Simulation summary

With rev-vdW-DF2//r2SCAN+rVV10, we obtain for the reaction GeH4(g) → GeH3* + H* (dissociative adsorption; GeH3 goes to the In rest atom and H to the In adatom) at an adatom and the nearest rest atom (bare In and bare In) on clean InN(0001)-(2×2) with In adatoms (1.30 nm² surface cell) (remark: r2SCAN+rVV10 missed its lab check on barriers; its electronic state is in doubt; the path was followed in a higher electronic state) a ΔE‡ measured from the infinitely separated reactants of 0.22 eV and an energy barrier of the reverse step of 1.36 eV.

Calculations on the etch step (*Si)2(*SiCl)SnCl + Cl2(g) → (*Si)(*SiCl)SnCl2 + *SiCl (Cl2 breaking the Sn-Si back bond; Sn in place of the reacting Si atom) on Cl/Si(100)-(2×1) with Cl-Si-Si-Cl dimers (1.18 nm² surface cell) with rev-vdW-DF2//r2SCAN+rVV10 (remark: r2SCAN+rVV10 missed its lab check on barriers; a higher saddle may lie on the way; a lower path may exist) yield a transition-state energy minus the sum of the isolated reactant energies of 0.23 eV.

With r2SCAN on r2SCAN+rVV10 geometries, we obtain for the reaction Si-O + HCl → Si-Cl + H-O of one molecule with one Si-O bond in Si40O40N18C10H14 model of amorphous SiOCN with 11 at.% hydrogen (for cleavage of one typical 1.66 Å bond between the Si under attack (bound to 2 O, 1 N, 1 C) and the departing O (bound to 2 Si, bond angle 120°)) (remark: barely checked against measurements; the glass is a bond-switching model; probably about 0.2 eV too low, to judge by coupled cluster on molecules; the highest of 2 saddles) an energy of the transition state with respect to the separated reactants (free molecule and glass) of 2.37 eV and an activation energy relative to the molecule's lowest-energy state next to the bond of 2.19 eV.

Calculations on the reaction CoCp(CO)2 → Co(C5H5)(CO)* + CO* (dissociative adsorption) on bare TiN(100) facet (1.16 nm² surface cell) with rev-vdW-DF2//r2SCAN+rVV10 (remark: r2SCAN+rVV10 missed its lab check on barriers) yield a ΔE‡ measured from the infinitely separated reactants of -0.68 eV and an energy barrier of the reverse step of 0.01 eV.

With RPBE//r2SCAN+rVV10, we obtain for the reaction O-H* + InEt3 → O-InEt2* + C2H6 (first ligand exchange) on hydroxylated wurtzite ZnO(0001) with 5.6×10¹⁴ cm⁻² bridging OH groups (1.08 nm² surface cell) (remark: r2SCAN+rVV10 missed its lab check on barriers; the polar slab has an unscreened field) a ΔE‡ measured from the infinitely separated reactants of 0.69 eV and an Ea,rev (largest minimum-to-saddle rise) of 1.37 eV.

With PBE0-D3(BJ) on r2SCAN+rVV10 geometries, we obtain for the reaction Y-O + NH3 → Y-NH2 + H-O of one molecule with one Y-O bond in amorphous Y2Si2O7 (at one 2.26 Å bond picked for a low transition state and for a low product, with the attacked Y bonded to 8 O, and the leaving O to 1 Si and 2 Y at angles of 98° and 141° to the bond) (remark: barely checked against measurements; a learned potential made the glass; other bonds change too; probably about 0.2 eV too low, to judge by coupled cluster on molecules; the search is unsure in glasses with a metal; the attacked bond doesn't fully break) an energy of the transition state with respect to the separated reactants (free molecule and glass) of -0.18 eV and an activation energy relative to the molecule's lowest-energy state next to the bond of 0.62 eV.

Calculations on the reaction Si-H + HBr → Si-Br + H2 of one molecule with one Si-H bond in amorphous SiC:H dielectric whose H atomic fraction is 42% (represented by Si40C44H60) (1.48 Å bond taken as typical, attacked Si (1 H, 1 C, 2 Si), leaving H (1 Si)) with PBE0-D3(BJ) on r2SCAN+rVV10 geometries (remark: barely checked against measurements; the glass is a bond-switching model; probably about 0.2 eV too low, to judge by coupled cluster on molecules; the highest of 2 saddles; includes a lasting rearrangement of the glass; a higher saddle may lie on the way) yield an energy of the transition state with respect to the separated reactants (free molecule and glass) of 1.64 eV.

Calculations on the reaction La-O + NH3 → La-NH2 + H-O of one molecule with one La-O bond in La2Hf2O7 in non-crystalline form (site: one bond selected for low TS energy, length: 2.43 Å, attacked La neighbours: 5 O, leaving O neighbours: 1 Hf + 2 La, angles to the bond at O: 118°, 129°) with rev-vdW-DF2 on r2SCAN+rVV10 geometries (remark: barely checked against measurements; a learned potential made the glass; other bonds change too; probably about 0.2 eV too low, to judge by coupled cluster on molecules; the search is unsure in glasses with a metal; the attacked bond doesn't fully break) yield an energy of the transition state with respect to the separated reactants (free molecule and glass) of 0.40 eV and an activation energy relative to the molecule's lowest-energy state next to the bond of 0.28 eV.

With rev-vdW-DF2 on r2SCAN+rVV10 geometries, we obtain for the reaction Al-O + H2 → Al-H + H-O of one molecule with one Al-O bond in HfAl2O5 in non-crystalline form (lowest among the bonds of this kind examined) (remark: barely checked against measurements; a learned potential made the glass; probably about 0.2 eV too low, to judge by coupled cluster on molecules; the search is unsure in glasses with a metal; includes a lasting rearrangement of the glass) an energy of the transition state with respect to the separated reactants (free molecule and glass) of 0.97 eV.

Calculations on the reaction Si-O + HCl → Si-Cl + H-O of one molecule with one Si-O bond in amorphous SiOₓ with x = 1.5 (modelled as Si44O66) (at one 1.63 Å bond picked as typical, with the attacked Si bonded to 4 O, and the leaving O to 2 Si at an angle of 156° to the bond) with r2SCAN on r2SCAN+rVV10 geometries (remark: barely checked against measurements; the glass is a bond-switching model; probably about 0.2 eV too low, to judge by coupled cluster on molecules) yield an energy of the transition state with respect to the separated reactants (free molecule and glass) of 1.77 eV and an activation energy relative to the molecule's lowest-energy state next to the bond of 1.62 eV.

With PBE0-D3(BJ) on r2SCAN+rVV10 geometries, we obtain for the reaction Si-H + HBr → Si-Br + H2 of one molecule with one Si-H bond in Si52N56H16 supercell representing Si-rich amorphous SiN:H with 13 at% H (for one reaction site picked to give a low-energy transition state, where H bonded to 1 Si is displaced from Si bonded to 1 H and 3 N, breaking a 1.48 Å bond) (remark: barely checked against measurements; the glass is a bond-switching model; probably about 0.2 eV too low, to judge by coupled cluster on molecules) an energy of the transition state with respect to the separated reactants (free molecule and glass) of 0.51 eV and an activation energy relative to the molecule's lowest-energy state next to the bond of 1.02 eV.

With r2SCAN on r2SCAN+rVV10 geometries, we obtain for the reaction B-C + CH3OH → B-OCH3 + H-C of one molecule with one B-C bond in Si28B24N54C8H10 model of amorphous SiBCN with 8 at.% hydrogen (attack on B bonded to 2 N and 1 C, at one 1.53 Å bond chosen for a low-energy TS, the leaving C linked to 2 B and 2 Si with angles of 86°, 113° and 129° to that bond) (remark: barely checked against measurements; the glass is a bond-switching model; this glass's gap and easiest reactions may be those of defects; probably about 0.2 eV too low, to judge by coupled cluster on molecules) an energy of the transition state with respect to the separated reactants (free molecule and glass) of 1.46 eV and an activation energy relative to the molecule's lowest-energy state next to the bond of 1.53 eV.

Calculations on the ligand transfer F* + Al(CH3)3 → CH3* + AlF(CH3)2, which hands CH3 to a top Y atom (originally bonded to 3 O and 3 F) on fluorine-terminated bixbyite-type Y2O3(111) with a F surface density of 3.1 nm⁻² (1.94 nm² surface cell) with rev-vdW-DF2//r2SCAN+rVV10 (remark: r2SCAN+rVV10 missed its lab check on barriers; a higher saddle may lie on the way; a lower path may exist; the barrier may be largely the molecule's release from another site; the saddle may be that of another motion) yield a relative energy of the transition state, with the separated reactants as zero of 0.51 eV and a reverse barrier from the adsorbed products of 2.13 eV.

Calculations on the reaction Si-O + HCl → Si-Cl + H-O of one molecule with one Si-O bond in borophosphosilicate glass with a 3:2:14 molar ratio of boron to phosphorus to silicon (model composition Si28B6P4O75) (lowest among the bonds of this kind examined) with PBE0-D3(BJ) on r2SCAN+rVV10 geometries (remark: barely checked against measurements; the glass is a bond-switching model; probably about 0.2 eV too low, to judge by coupled cluster on molecules; a higher saddle may lie on the way) yield an energy of the transition state with respect to the separated reactants (free molecule and glass) of 0.82 eV.

With r2SCAN+rVV10, we obtain for the reaction Si-C + CH3OH → Si-OCH3 + H-C of one molecule with one Si-C bond in amorphous silicon oxycarbide with 9% C and no H (modelled as Si42C10O64) (at one 1.97 Å bond picked for a low product, with the attacked Si bonded to 3 O and 1 C, and the leaving C to 4 Si at angles of 100°, 110° and 111° to the bond) (remark: barely checked against measurements; the glass is a bond-switching model; other bonds change too; probably about 0.2 eV too low, to judge by coupled cluster on molecules; the highest of 3 saddles; the H passes by way of another atom; a higher saddle may lie on the way) an energy of the transition state with respect to the separated reactants (free molecule and glass) of 0.97 eV and an activation energy relative to the molecule's lowest-energy state next to the bond of 1.59 eV.

Calculations on the reaction Si-O + H2S → Si-SH + H-O of one molecule with one Si-O bond in amorphous Si2N2O (mean over 3 typical bonds) with PBE0-D3(BJ) on r2SCAN+rVV10 geometries (remark: barely checked against measurements; a learned potential made the glass; probably about 0.2 eV too low, to judge by coupled cluster on molecules; at some sites the attacked bond doesn't fully break; at some sites a higher saddle may lie on the way) yield an energy of the transition state with respect to the separated reactants (free molecule and glass) of 3.26 eV.

Calculations on the reaction Ga-O + CH3OH → Ga-OCH3 + H-O of one molecule with one Ga-O bond in amorphous InGaZnO4 (lowest found in a search over such bonds) with r2SCAN+rVV10 (remark: barely checked against measurements; a learned potential made the glass; probably about 0.2 eV too low, to judge by coupled cluster on molecules; the search is unsure in glasses with a metal; the molecule may have easier ways to react) yield an energy of the transition state with respect to the separated reactants (free molecule and glass) of 0.56 eV.

Calculations on the reaction Ti-O + CH3OH → Ti-OCH3 + H-O of one molecule with one Ti-O bond in TiO2 in non-crystalline form (one bond chosen as representative, 1.95 Å long, coordination 6 O at the attacked Ti and 3 Ti at the leaving O, angles to the bond at that O 107° and 135°) with PBE0-D3(BJ) on r2SCAN+rVV10 geometries (remark: barely checked against measurements; a learned potential made the glass; other bonds change too; probably about 0.2 eV too low, to judge by coupled cluster on molecules; the search is unsure in glasses with a metal; the attacked bond doesn't fully break; a higher saddle may lie on the way) yield an energy of the transition state with respect to the separated reactants (free molecule and glass) of 3.89 eV.

With HSE06-D3(BJ)//r2SCAN+rVV10 with a ωB97M-V cluster correction, we obtain for the etch step (*N)2(*NH)SiBr + HF(g) + H2O(g) → (*N)2(*NH)SiF + HBr(g) + H2O(g) (HF replacing Br, with H2O as the proton's relay) on β-Si3N4(0001) (NH2: 6.0 nm⁻², NH: 6.0 nm⁻²) (1.50 nm² surface cell) (remark: r2SCAN+rVV10 missed its lab check on barriers; a higher saddle may lie on the way; the saddle covers only part of the step) a transition-state energy minus the sum of the isolated reactant energies of 0.54 eV.

With r2SCAN+rVV10, we obtain for the reaction Si-C + H2S → Si-SH + H-C of one molecule with one Si-C bond in hybrid organosilica glass (SiCOH) with CH2 substituted for one in four bridging oxygens (simulation cell Si32C16O48H32) (for one representative 1.85 Å Si–C bond, attacked Si coordinated by 2 O and 2 C, leaving C by 2 H and 2 Si, at 110°, 110° and 111° to the breaking bond) (remark: barely checked against measurements; the glass is a bond-switching model; probably about 0.2 eV too low, to judge by coupled cluster on molecules) an energy of the transition state with respect to the separated reactants (free molecule and glass) of 2.19 eV and an activation energy relative to the molecule's lowest-energy state next to the bond of 2.78 eV.

Calculations on the reaction Si-OH + H2S → Si-SH + H2O of one molecule with one Si-OH bond in a-SiO2 with OH:Si = 1:6 (Si36O75H6 cell) (one representative site: d(Si–O) = 1.61 Å, ∠Si–O–H = 117°, attacked Si neighbors 4 O, leaving O neighbors 1 H + 1 Si) with r2SCAN+rVV10 (remark: barely checked against measurements; the glass is a bond-switching model; probably about 0.2 eV too low, to judge by coupled cluster on molecules; the highest of 2 saddles; a higher saddle may lie on the way) yield an energy of the transition state with respect to the separated reactants (free molecule and glass) of 1.56 eV and an activation energy relative to the molecule's lowest-energy state next to the bond of 1.83 eV.

With HSE06-D3(BJ)//r2SCAN+rVV10, we obtain for the reaction O-AlMeCl* + O3 → O-AlCl(OOOMe)* (oxidant's insertion; following O-H* + AlMe2Cl → O-AlMeCl* + CH4; the grafted Al is bonded to one O and two OH of the surface) on α-Al2O3(0001), hydroxylated, 15.3 bridging OH groups/nm² (1.37 nm² surface cell) (remark: not checked against measurements; a barrierless path may exist; a higher saddle may lie on the way; one determinant describes ozone poorly; the saddle covers only a later part of the step) a ΔE‡ measured from the infinitely separated reactants of -1.23 eV.

With r2SCAN on r2SCAN+rVV10 geometries, we obtain for the reaction P=O + HCl → P(Cl)-OH of one molecule with one P=O bond in Si32P4O74 supercell representing PSG with Si/P = 8 (at a 1.45 Å bond chosen as representative, where the P under attack has four O neighbors at 1.45, 1.55, 1.55 and 1.59 Å and the O of the double bond is bonded to 1 P) (remark: barely checked against measurements; the glass is a bond-switching model; probably about 0.2 eV too low, to judge by coupled cluster on molecules) an energy of the transition state with respect to the separated reactants (free molecule and glass) of 1.47 eV and an activation energy relative to the molecule's lowest-energy state next to the bond of 1.51 eV.

With HSE06-D3(BJ)//r2SCAN+rVV10, we obtain for the etch step (*O)3SiF + HF(g) + NH3(g) → (*O)2SiF2 + *OH + NH3(g) (HF breaking the Si-O back bond, with NH3 as the proton's relay) on (10-10) α-quartz SiO2 bearing 7.6 vicinal OH groups per nm² (1.31 nm² surface cell) (remark: r2SCAN+rVV10 missed its lab check on barriers; a higher saddle may lie on the way; the reference surface relaxed to a lower form) a transition-state energy minus the sum of the isolated reactant energies of -0.03 eV and a reverse barrier from the adsorbed products of 0.09 eV.